Compound, Space group, System, Functional, Remark, Surface energy [J/m2]
HfV3In2C2, P3m1, "(11-20) surface, 6.1 Å film", GGA-PBEsol, -, 2.33
IrSbP(010) slab, No. 14, 6.2 Å thick layer, TM, doubtful: it includes the strain energy of another functional's geometry, 1.48